[r2SCAN] TiV5Mn4 [P4/mmm]: real part of the dielectric function at 633 nm = 5.7, imaginary part of the dielectric function at 633 nm = 19
[r2SCAN] LaNi2Al [Pmmn, #59]: reflectance at 450 nm = 53 %, reflectance at 550 nm = 54 %, reflectance at 633 nm = 58 %, reflectance at 650 nm = 59 %